r2SCAN+rVV10 predicts that an orthorhombic Rb2P3(111)/rhombohedral Sb2Te3(0001) junction has a work of separation of 0.31 J/m², a shortest distance across of 3.43 Å and an interface dipole of -1.62 eV.